Simulation summary

* clean Ni(111) single-crystal surface, ordered monolayer of the sulfonic acid C12H26O3S (R-SO3H → RSO3* + ½ H2, R = dodecyl), 3.85 molecules per nm², 1 per cell: BEEF-vdW on rev-vdW-DF2 geometries (remark: not checked against measurements; uncertain by about 0.2 μB) spin moment of the ferromagnetic slab after coating minus that before 0.2 μB per molecule